r²SCAN+rVV10 predicts that Be2SrN2(101) (No. 140) (8.9 Å thick layer) has a surface energy of 1.52 J/m². HSE06 gives Br_{Cl} (3-fold site) in BeCsCl3 (No. 12) (1/18 substitution) a calculated widest gap near the Fermi level of 6.730 eV and a calculated gap between filled and empty levels of 6.730 eV.